DFT results

Q: What does HSEsol give for Cd16 Hg8 Mg8 Se31 Te1 (Cm)?
A: The V/N is 28 A^3/atom.

Task: estimate the r²SCAN+rVV10 result for the La2 O5 Zr1(2 1 0) surface (Pnma).
Answer: E_vac − E_VBM 6.0 eV

Task: estimate the PET-MAD, by classical dynamics result for As4 Ge1 Rh10 (R-3m) (temperature: 1600).
Answer: linear thermal expansivity α averaged over 300–1600 K in MD with a foundation potential 11.8 ppm/°C

Q: What does r2SCAN meta-GGA give for C4 Ta5 (I4/m)?
A: The magnetic moment per atom is 0.0 Bohr magnetons per atom.

Task: estimate the r2SCAN meta-GGA result for the Al2 C1 Ir3(1 1 0) surface (P4132).
Answer: E_surf 1.1 J/m^2

Task: estimate the r²SCAN, without spin-orbit coupling, over all directions result for baddeleyite-type niobium oxynitride.
Answer: electron effective mass m* 1.35 m0

Task: estimate the r²SCAN+rVV10 result for Ni1 S6 Ta2 (C2/m).
Answer: exfoliation energy per unit area 21.5 meV/Å² and E_exf (no vdW term) 4.06 meV/Å²

Task: estimate the r²SCAN+rVV10 result for Br1 O3 Rb1 U1 (P21/m).
Answer: V/N 22 A^3/atom

Q: What does the study of adsorption in BEEF-vdW (on RPBE's structures) give for the (111) surface of β-ZrSi (Cmcm) (slab: large)?
A: The BEEF-vdW error estimate for E_ads(O) is 0.28 eV, the Bayesian error estimate for the OH adsorption energy (BEEF-vdW) is 0.23 eV and the standard deviation of E_ads(O) − E_ads(OH) over the BEEF-vdW ensemble is 0.16 eV.

Task: estimate the r2SCAN meta-GGA result for Ge1 S4 Sc6 (C2/m).
Answer: K_0 87 GPa

Task: estimate the r²SCANh result for Cu1 K2 Sb1 (Cmcm).
Answer: V/N 33 A^3/atom

Task: estimate the r²SCAN+rVV10 result for the In1 O1 Rb1(1 0 0) surface (C2/m).
Answer: depth of the valence band maximum below the vacuum level in semilocal DFT 3.27 eV and EA (semi-local DFT) 2.37 eV